rhombohedral Rb4CrNp3S8 [No. 166] was studied in r²SCAN+rVV10, where its zz component of the Cr electric-field-gradient tensor in its principal axis system equals -0.52 ×10²¹ V/m², its electric field gradient asymmetry η at the chromium nucleus equals 0.00, its modulus of the chromium nuclear quadrupole coupling e²Qq/h equals 1.89 MHz and its position of the highest-frequency peak in the chromium NQR spectrum equals 0.945 MHz.
Within r²SCAN+rVV10, hexagonal Cs5PdAs2 [No. 194] is found to have a net magnetization of 0.036 T and a spin polarisation at the Fermi level of -96 %.
Within DFT (r2SCAN), Rb2Zn3(P2O7)2 [P21] is found to have an electron mass 4° off the [10−1] direction of 0.54 m_0 and an electron mass transverse to that direction of 0.51 m_0.
trigonal AgAs2Br [No. 156] was studied in r²SCAN+rVV10, where its nearest-neighbour bond length d(Ag–As) equals 2.49 Å, its smallest arsenic–arsenic separation d_min equals 2.52 Å and its nearest-neighbour bond length d(Ag–Br) equals 2.71 Å.
orthorhombic V2FePt3 [No. 65] was studied in DFT (r2SCAN), where its avg. Bader vol. (V) equals 9.8 Å3, its avg. Bader vol. (Fe) equals 10.7 Å3 and its avg. Bader vol. (Pt) equals 18.4 Å3.
monoclinic YMn3Al9 [No. 12] was studied in DFT (r2SCAN), where its d(log moment)/d(log volume) equals 1.67 and its bulk modulus (K) equals 91.6 GPa.
cubic ZnIn2S4 [Fd-3m] was studied in DFT (r2SCAN), where its electric field gradient asymmetry η at the sulfur nucleus equals 0.00, its modulus of the sulfur nuclear quadrupole coupling e²Qq/h equals 6.91 MHz and its position of the highest-frequency peak in the sulfur NQR spectrum equals 3.46 MHz.
Hf4VBi2 [I4/mcm] was studied in DFT (r2SCAN), where its worst-axis ρ0λ equals 76.6 ×10⁻¹⁶ Ω m².
Within DFT (r2SCAN), orthorhombic Sc2RhCuGa4 [No. 38] is found to have an atomic volume of 16.2 Å^3/atom.
LaAu4Ga [Cmcm] was studied in DFT (r2SCAN), where its worst-axis ρ0λ equals 27.9 ×10⁻¹⁶ Ω m².
Within DFT (r2SCAN), orthorhombic SrCaCuO3 [No. 44] is found to have an energy above the hull (EAH) of 20 meV/atom, a cohesion energy of 5.06 eV/atom and a density of 4.92 g/cm³.
Within DFT (r2SCAN), tetragonal Y2Pd3ZnGe4 [No. 115] is found to have a G of 31.8 GPa, an E of 87.3 GPa, a ν of 0.37, a density of 7.77 g/cm³, a bulk modulus (K) of 113 GPa and a universal anisotropic index of 1.1.
Within r²SCAN+rVV10, rhombohedral CaMgAsBr [No. 166] is found to have an E_form of -1.57 eV/atom.
HfPdCuIn [F-43m] was studied in DFT (r2SCAN), where its DOS at the Fermi level (SOC included) equals 0.36 per eV per atom.
Within r²SCAN+rVV10, monoclinic C15H13N3O4 [No. 4] is found to have an avg. Bader vol. (C) of 10.1 Å3, an avg. Bader vol. (H) of 5.8 Å3, an avg. Bader vol. (O) of 15.5 Å3 and an avg. Bader vol. (N) of 11.1 Å3.
Within hybrid DFT (HSE06), AgPdAs2O7 [C2] is found to have a largest sphere-integrated Pd moment magnitude of 0.62 μ_B.